When Hf₂CoSn (P2₁/m) is calculated with DFT-PBEsol, the mean atomic volume is 19.0 Å³ per atom.
When AuAg₂SiSe₄ (I4̄2m) is calculated with DFT-PBEsol, the mean atomic volume is 24.1 Å³ per atom.